Calculated properties

Compound; Space group; Case; Method; Remark; ¹⁷⁷Hf isotropic hyperfine parameter a_iso [MHz]; ¹⁷⁷Hf anisotropic hyperfine parameter b (A∥ = a + 2b) [MHz]
HfO2; Pca21; N on O's site next to a vacancy of O, charge 0, spin 1/2, on the O site with 3 Hf at a mean 2.10 Å and the O site with 4 Hf at a mean 2.18 Å, about C1 symmetry, nucleus: Hf with 5 O at 2.08 to 2.19 Å and 1 N at 2.12 Å, 3.92 Å from the atom with the most spin; PBEsol on HSE06 geometries; "hardly checked against measurements for such a metal; the electron may be partly the host's own; the orbital term is left out, and may be large; the isotropic part lacks core polarization"; 68.4; 7.08